monoclinic ZrTeS₄ in #12 was studied in r2SCAN+D3(BJ), where its hole eff. mass (directional harmonic avg.) equals 0.265 m₀.
A neutral phosphorus vacancy (site 5 of 5) in monoclinic InGa₇P₅As₃ in #8 (32-atom cell) was studied in DFT (r2SCAN), where its average outward relaxation of the first-neighbor shell around the defect equals -0.120 Å and its largest atomic shift in the host crystal equals 0.478 Å.
Hf substituting for Ti (next to 6 Al and 6 Ti) in TiAl in Pmma (1 in 16) was studied in hybrid DFT (HSE06), where its D(E) averaged from about 0.4 eV below to about 0.4 eV above EF equals 0.703 states/eV per atom.
Within HISS+SOC, the (101̄0) surface of hexagonal Na₃Ba₃As₂Bi in #189 (21.2 Å film) is found to have an E_vac − E_CBM of 1.49 eV.
Within DFT (r2SCAN), the (010) surface of monoclinic Ag₂PbBr₄ in #12 (11.2 Å film) is found to have an E_vac − E_CBM of 3.78 eV.
A gold-on-tantalum substitution (site 1 of 2) in 6R-TaSe₂ (1 in 8) was studied in rVV10, where its D(E) averaged from about 0.4 eV below to about 0.4 eV above EF equals 0.577 states/eV per atom.
Within optPBE-vdW, a tungsten-on-cobalt substitution in B2 CoFe in #221 (1 in 16) (remark: doubtful: it includes the strain energy of another functional's geometry) is found to have a substitutional energy of 1.14 eV.
The (110) surface of Y5InAl4 in P4/mmm (7.6 Å film) was studied in hybrid DFT (HSE06) (remark: doubtful: it includes the strain energy of another functional's geometry), where its surface energy equals 1.16 J m-2.
tetragonal CoCu₃Al in #107 was studied in SevenNet-0 (machine-learned potential) (remark: doubtful: it relaxed to a cell whose proportions differ from the given one's by over 8%), where its minimum optical phonon frequency ω_min at the Γ point (imaginary modes negative) equals 95.70 1/cm.
The (101̄0) surface of hexagonal Ca₃Mg₃In₂Ga in #189 (20.6 Å film) was studied in DFT (PBEsol) (remark: doubtful), where its D(E) averaged from about 0.2 eV below to about 0.2 eV above EF equals 0.581 states/eV per atom.
Within DFT (r2SCAN), the (110) surface of WCu4Al3 in P4/mmm (5.8 Å film) is found to have a D(E) averaged from about 0.2 eV below to about 0.2 eV above EF of 0.340 states/eV per atom.
Within rVV10, a neutral O interstitial in FeOBr in P2/c (24-atom cell) is found to have a largest atomic shift in the host crystal of 1.024 Å.